Computed values

Compound, Symmetry, Case, Functional, Longest B bond length in the first coordination shell [Å], Perpendicular strain ε⊥ along the (100) normal [%]
B2NP, Pmc21, -3.6% biaxial strain in the (100) plane, DFT-r2SCAN, 1.672, 1.112